Calculated properties

DFT (r2SCAN) run on amorphous InGaZnO4, O atom (bonded to 1 In, 1 Ga and 1 Zn; to 2 In, 1 Ga and 1 Zn without the defect; 1.71 Å from the defect) at interstitial H (charge -1; as a hydroxyl; nearest metals Zn at 2.4 Å, Zn at 2.5 Å, Zn at 2.6 Å, In at 2.6 Å and Ga at 2.8 Å) (remark: such values missed their lab check; a learned potential made the glass; it may ionize in a larger cell; metals trap two of the electrons, and in HSE06 such forms are almost never as stable as charge +1) finished: ¹⁷O quadrupole coupling constant (C_Q) = 3.91 MHz, EFG asymmetry parameter η = 0.86